## LaGa2 (P6/mmm, #191), (11-20)-plane biaxial strain: -3.6%
AM05 results
remark: without LO-TO splitting
ω_max(Γ): 267 cm-1

## Cu2CoI4 (Fmm2, #42)
DFT-r2SCAN results
maximum site-projected spin moment: 2.395 Bohr magnetons